Calculated properties

## Co2Ag2Cu (space group R3m), neutral Co vacancy (next to 6 Ag and 6 Co), 35-atom cell, from the pure elements
r2SCAN results
defect formation energy: 0.70 eV

## rhombohedral Cl3SnTl (space group R-3), neutral Tl antisite on the Sn site, 30-atom supercell, elemental reference states
HSE06 results
remark: doubtful: it includes the strain energy of another functional's geometry
defect formation energy: 0.55 eV

## cubic PV3 (space group Pm-3n), neutral vanadium vacancy, supercell of 32 atoms, under vanadium-rich conditions
PBEsol results
defect formation energy: 2.51 eV

## monoclinic ordered AlP0.125As0.625Sb0.25 (space group Cm), neutral Sb vacancy (site 1 of 2), 48-atom supercell, elemental reference states
LDA results
remark: doubtful: it includes the strain energy of another functional's geometry
defect formation energy: 3.04 eV

## tetragonal AuHf4Rh (space group P4/mmm), neutral Hf vacancy (12-fold site), 24-atom supercell, elemental reference states
LAK results
remark: doubtful: it includes the strain energy of another functional's geometry
defect formation energy: 3.21 eV

## rhombohedral As8Sc3Y5 (space group R-3m), neutral Y vacancy (site 1 of 3), 32-atom supercell, elemental reference states
r2SCAN results
defect formation energy: 6.83 eV

## Y5Si3 (space group I4/mcm), neutral Y vacancy (8-fold site), 32-atom cell, Y-rich
HSE06 results
remark: doubtful: it includes the strain energy of another functional's geometry
defect formation energy: 1.81 eV

## monoclinic Pt3SSe2Te3 (space group Cm), neutral Se vacancy (site 2 of 2), 27-atom supercell, elemental reference states
optB86b-vdW results
remark: doubtful: it includes the strain energy of another functional's geometry
defect formation energy: 1.77 eV

## monoclinic Al6Co3RhRu2 (space group Pm), neutral Co vacancy (site 2 of 3), 36-atom supercell, elemental reference states
r²SCAN+rVV10 results
remark: doubtful: it includes the strain energy of another functional's geometry
defect formation energy: 1.48 eV

## tetragonal Cu6MgSi2 (space group P4/mmm), neutral Mg vacancy, 36-atom supercell, elemental reference states
HSE06 results
remark: doubtful: it includes the strain energy of another functional's geometry
defect formation energy: 1.99 eV

## YZr3Al8 (space group P3m1), neutral Al vacancy (site 2 of 4), 36-atom cell, from the pure elements
PBEsol results
defect formation energy: 2.49 eV

## triclinic ordered RbAsS0.5Se1.5 (space group P1), neutral Se antisite on the S site, 32-atom supercell, elemental reference states
PBEsol results
defect formation energy: 0.19 eV

## monoclinic Pd7Pt5 (space group Cm), neutral Pt vacancy (site 1 of 5), supercell of 36 atoms, under palladium-rich conditions
PET-MAD-S 1.6 (machine-learned potential) results
defect formation energy: 0.95 eV

## monoclinic Ba2LaSe4Y (space group P2/m), neutral Y antisite on the Ba site (site 1 of 2), 32-atom supercell, elemental reference states
N12 results
remark: doubtful: it includes the strain energy of another functional's geometry
defect formation energy: 1.66 eV

## zinc-blende BePo (space group F-43m), neutral H interstitial, 32-atom cell, Be-rich
r2SCAN results
defect formation energy: 2.38 eV

## rhombohedral MnO6WZn2 (space group R3), neutral F interstitial, 40-atom supercell, elemental reference states
MS1 results
remark: not the ground state; doubtful: it includes the strain energy of another functional's geometry
defect formation energy: -1.12 eV

## tetragonal CuHf5Zn4 (space group P4/mmm), neutral Hf vacancy (site 1 of 3), 40-atom supercell, elemental reference states
PBEsol results
defect formation energy: 1.95 eV

## orthorhombic C3GeSi4 (space group Pmc21), neutral Ge antisite on the Si site (next to 2 C), 32-atom supercell, elemental reference states
r2SCAN results
defect formation energy: 0.64 eV

## MnAu4Al2 (space group I4/mmm), neutral Mn vacancy, 28-atom cell, from the pure elements
N12 results
remark: doubtful: it includes the strain energy of another functional's geometry
defect formation energy: 0.75 eV

## hexagonal Te12Th7 (space group P-6), neutral N interstitial, supercell of 38 atoms, under tellurium-rich conditions
HSE06 results
remark: doubtful: it includes the strain energy of another functional's geometry
defect formation energy: -2.63 eV

## orthorhombic BiLaTe (space group Pnma), neutral Bi vacancy, 24-atom supercell, elemental reference states
SOGGA results
remark: doubtful: it includes the strain energy of another functional's geometry
defect formation energy: 1.86 eV

## rhombohedral Cu3Rh3S8 (space group R-3m), neutral Rh antisite on the Cu site (4-fold site), 28-atom supercell, elemental reference states
r2SCAN results
defect formation energy: -0.23 eV

## hexagonal HfMoN3Zr (space group P63mc), neutral Zr antisite on the Mo site, 48-atom supercell, elemental reference states
r²SCAN+SOC results
remark: doubtful: it includes the strain energy of another functional's geometry
defect formation energy: -4.52 eV

## rhombohedral ordered AlP0.25As0.25Sb0.5 (space group R3m), neutral Sb vacancy (site 1 of 2), 32-atom supercell, elemental reference states
LDA results
remark: doubtful: it includes the strain energy of another functional's geometry
defect formation energy: 3.45 eV